Simulation summary

[r2SCAN+rVV10] monoclinic Ga₂HfBr₄Cl₂ (C2/m, no. 12): energy offset between the first and second valence bands = 0.33 eV
[r2SCAN+rVV10] orthorhombic C₂₀H₁₈S₂ (Cmc2₁, no. 36): energy offset between the first and second valence bands = 0.00 eV
[r2SCAN] cubic Rb₂PbHgF₆ (Fm3̄m, no. 225): energy offset between the first and second valence bands = 1.49 eV
[r2SCAN] tetragonal Ba₃Tm₂O₅F₂ (I4/mmm, no. 139): energy offset between the first and second valence bands = 0.00 eV
[r2SCAN] monoclinic lithium tetrahydridoberyllate (Li₂BeH₄) (P2₁/c, no. 14): energy offset between the first and second valence bands = 0.00 eV
[r2SCAN+rVV10] monoclinic C₈H₇N₃OS (P2₁/c, no. 14): energy offset between the first and second valence bands = 0.00 eV
[r2SCAN] NaCaAlF6·H2O (C2/c): energy offset between the first and second valence bands = 0.00 eV
[r2SCAN+rVV10] monoclinic C₁₅H₁₄O₆ (P2₁, no. 4): energy offset between the first and second valence bands = 0.00 eV